At the DFT (PBEsol) level, Si diffusion along the Σ5 (001) twist grain boundary in bcc Mo (remark: the same calculation in r2SCAN missed its lab check) shows a migration barrier of the pair of substitutional Si and a vacancy on Mo sites (along [310]) of 1.34 eV, a migration barrier of the pair of substitutional Si and a vacancy on Mo sites (along [-130]) of 1.34 eV, a migration barrier of the Si interstitial or interstitialcy (along [310]) of 1.50 eV and a migration barrier of the Si interstitial or interstitialcy (along [-130]) of 1.50 eV.